Computed values

Y₂Au₅Zn₅ (space group Pmmm) was studied in DFT-r2SCAN, where its reflectance dip wavelength equals 480 nm and its reflectivity at the bottom of the spectral dip equals 39 %.
Within DFT-r2SCAN, Sr₂Ag₃Zn₄In (space group P4̄m2) is found to have a reflectance dip wavelength of 740 nm and a reflectivity at the bottom of the spectral dip of 75 %.
TaSe2 (space group R-3m) was studied in r2SCAN+rVV10, where its reflectance dip wavelength equals 420 nm and its reflectivity at the bottom of the spectral dip equals 19 %.
Within r2SCAN+rVV10, Y3Te2Se (space group C2/m) is found to have a reflectance dip wavelength of 430 nm and a reflectivity at the bottom of the spectral dip of 14 %.
Within DFT-r2SCAN, Y₂Ag (space group Pnma) is found to have a reflectance dip wavelength of 430 nm and a reflectivity at the bottom of the spectral dip of 42 %.
Within r2SCAN+rVV10, 1T-PtSe2 (space group P-3m1) is found to have a reflectance dip wavelength of 580 nm and a reflectivity at the bottom of the spectral dip of 47 %.
Within DFT-r2SCAN, Ti6Sn2Si (space group P-62m) is found to have a reflectance dip wavelength of 600 nm and a reflectivity at the bottom of the spectral dip of 43 %.
Within DFT-r2SCAN, La₆Ag₅Zn (space group Immm) is found to have a reflectance dip wavelength of 580 nm and a reflectivity at the bottom of the spectral dip of 52 %.